## inverse Heusler Mn2RuSn (space group F-43m)
optPBE-vdW results
D(E) averaged from about 0.2 eV below to about 0.2 eV above EF: 1.196 states/eV per atom
Fermi velocity averaged over the Fermi surface: 1.784 10⁵ m/s
spin polarization P close to the Fermi level: -49.08 %
maximum local spin moment: 3.331 μ_B

## HfPd5 (space group Cmmm), cell parameters taken from TiPd5
PBEsol+SOC results
D(E) averaged from about 0.2 eV below to about 0.2 eV above EF: 0.430 states/eV per atom

## Ag (space group Fm-3m), +1.6% uniaxial strain along [111]
SCAN results
D(E) averaged from about 0.2 eV below to about 0.2 eV above EF: 0.255 states/eV per atom
Fermi velocity averaged over the Fermi surface: 14.73 10⁵ m/s
direction-averaged ωp: 9.334 eV
in-plane Drude plasma frequency: 9.357 eV
free-carrier plasma energy in the c direction: 9.287 eV
orientation-averaged ρλ product: 8.480 10⁻¹⁶ Ω m²
measured: unstrained Ag (Fm-3m): plasma energy 9.2 eV (optical constants), plasma energy 9.02 eV (Drude fit to optical data), plasma energy 9.1 eV (Drude model parameter)

## β-Cr2N (space group P-31m)
PBEsol results
D(E) averaged from about 0.2 eV below to about 0.2 eV above EF: 1.009 states/eV per atom

## face-centered cubic Au
vdW-DF3-opt2 results
D(E) averaged from about 0.2 eV below to about 0.2 eV above EF: 0.285 states/eV per atom
Fermi velocity averaged over the Fermi surface: 13.46 10⁵ m/s

## La2CdCuSi2 (space group P-6m2)
vdW-DF3-opt2 results
D(E) averaged from about 0.2 eV below to about 0.2 eV above EF: 0.807 states/eV per atom

## TiNiCuAl (space group P-6m2), cell parameters taken from ZrNiCuAl
r2SCAN results
D(E) averaged from about 0.2 eV below to about 0.2 eV above EF: 0.663 states/eV per atom

## Ba2MgAl7 (space group P-4m2)
PBEsol results
remark: doubtful
D(E) averaged from about 0.2 eV below to about 0.2 eV above EF: 0.284 states/eV per atom

## W2NbIr (space group P42/mmc), on the lattice of Ta2NbIr
HSE06 results
D(E) averaged from about 0.2 eV below to about 0.2 eV above EF: 0.945 states/eV per atom

## ordered Ta0.2Nb0.8 (space group I4/mmm)
r2SCAN results
D(E) averaged from about 0.2 eV below to about 0.2 eV above EF: 1.407 states/eV per atom
direction-averaged ωp: 8.359 eV
in-plane Drude plasma frequency: 8.526 eV
free-carrier plasma energy in the c direction: 8.014 eV
orientation-averaged ρλ product: 4.395 10⁻¹⁶ Ω m²
product of resistivity and electron mean free path in the ab plane: 4.192 10⁻¹⁶ Ω m²

## YCu2Ge2 (space group I4/mmm)
r2SCAN results
D(E) averaged from about 0.2 eV below to about 0.2 eV above EF: 0.216 states/eV per atom
direction-averaged ωp: 4.757 eV
in-plane Drude plasma frequency: 4.917 eV
free-carrier plasma energy in the c direction: 4.420 eV
orientation-averaged ρλ product: 17.52 10⁻¹⁶ Ω m²
product of resistivity and electron mean free path in the ab plane: 17.75 10⁻¹⁶ Ω m²

## Mg2AgZn2Hg (space group C2/m), ε_biax = +2.25% in the (001) plane
WC results
D(E) averaged from about 0.2 eV below to about 0.2 eV above EF: 0.277 states/eV per atom
average in-plane stress (tensile positive): 3.666 GPa